Computed values

When a neutral vacant N site (site 1 of 2) in beta-Si3N4 (28-atom supercell) is calculated with HSE06, the calculated widest gap near the Fermi level is 3.023 eV, the calculated gap between filled and empty levels is 0.000 eV, the net spin moment of the cell is 1 μB and the largest spin moment on one atom is 0.109 μB. Experiment gives undoped Si3N4 (amorphous) a band gap of 5.0 eV (stoichiometric). When a neutral vacant Zn site in zinc-blende ZnS [F-43m] (32-atom simulation cell, Zn-rich chemical potentials) is calculated with PBEsol, the defect formation energy is 4.1 eV. We ran LDA on the (100) surface plane of In3N2As [Imm2] (5.6 Å slab) (remark: doubtful: it includes the strain energy of another functional's geometry) and found that its surface energy is 1.1 J/m². We ran HSE06@PBE on the (100) surface of Ga2AlAs2Sb [I-4m2] (8.4 Å film) and found that its ionization potential is 5.1 eV. When an atomically thin sheet of HgSiCSe [R3m] (1 monolayer) is calculated with PBE+rVV10L (remark: doubtful: it includes the strain energy of another functional's geometry), the energy of formation is 0.7 eV per atom. When Ga-site Sn in ordered In0.5Ga0.5As0.5Sb0.5 [R3m] (site fraction 1/7) is calculated with PBE (remark: doubtful: it includes the strain energy of another functional's geometry), the substitution energy is 0.4 eV. We ran PBE on ordered Hf0.5Ti0.5N [P4/mmm] (remark: doubtful: it includes the strain energy of another functional's geometry) and found that its energy of formation is -1.7 eV per atom. When the (110) surface plane of Fe2PtPd [Pmmm] (8.7 Å slab) is calculated with PW91 (remark: doubtful: it includes the strain energy of another functional's geometry), the surface energy is 1.7 J/m².